{"formula": "ZrPd5", "sg": "No. 65", "xc": "DFT-r2SCAN", "ρλ product along the least favorable axis [×10⁻¹⁶ Ω m²]": 21.7}